{"formula": "WCrO₄", "sg": "Cmmm, no. 65", "case": "(010) slab, 10.0 Å thick film", "xc": "PBEsol+DMFT", "remark": "not the ground state", "largest lasting moment of a d shell in the paramagnet [μB]": 3.614, "largest instantaneous moment of a d shell [μB]": 3.726}
{"formula": "TiNbAl₆", "sg": "C2/m, no. 12", "xc": "GGA-PBEsol", "elastic Debye temperature [K]": 658.7}
{"formula": "Mg₂Rh₂Al", "sg": "P4/mbm, no. 127", "case": "(100) slab, 6.3 Å thick film", "xc": "rMS-RPBEl", "remark": "doubtful: it includes the strain energy of another functional's geometry", "surface energy [J/m²]": 1.86}
{"formula": "MgTi5", "sg": "P-6m2", "case": "(11-20) surface, 7.3 Å film", "xc": "HSE", "remark": "doubtful: it includes the strain energy of another functional's geometry", "surface energy [J/m²]": 1.78}
{"formula": "W5Al6", "sg": "Cmmm", "xc": "vdW-DF-cx", "density of states within about 0.4 eV of the Fermi level [states/eV per atom]": 0.540}
{"formula": "IrCoPtAl", "sg": "P4mm, no. 99", "case": "(110) slab, 3.9 Å thick film", "xc": "SCAN+rVV10", "work function [eV]": 5.09}
{"formula": "Zr₄Nb₂C₃N₃", "sg": "C2/m, no. 12", "case": "neutral C vacancy defect (site 2 of 2), 36-atom simulation cell, with respect to the elemental phases", "xc": "HSE", "remark": "doubtful: it includes the strain energy of another functional's geometry", "formation energy [eV]": 1.74}
{"formula": "RuCoCuAl", "sg": "F4̄3m, no. 216", "case": "(110) slab, 6.1 Å thick film", "xc": "GGA-PBEsol", "remark": "doubtful: the cell's symmetry or starting geometry may have kept it from a lower structure", "mean distance to the nearest neighbour [Å]": 2.456, "distance between the film's outermost nuclei [Å]": 4.196, "shortest distance between two atoms [Å]": 2.402}
{"formula": "PtAgHg₃Cu₃", "sg": "Pmmm, no. 47", "xc": "HSE", "remark": "doubtful: it includes the strain energy of another functional's geometry", "energy of mixing from PtHg4Cu3 and PtAg4Cu3 in the Pmmm structure [meV/atom]": -9.510}
{"formula": "V2IrC", "sg": "R3m", "xc": "GGA-PBEsol", "elastic Debye temperature [K]": 547.6}
{"formula": "Ra2LaOsO6", "sg": "Fm-3m", "case": "(110) surface, 6.1 Å film", "xc": "PBEsol+SOC", "remark": "not the ground state", "electron affinity [eV]": 2.70}
{"formula": "Cd₂ZnS₃", "sg": "Cm, no. 8", "xc": "GGA-PBEsol", "volume [Å³ per atom]": 22.8}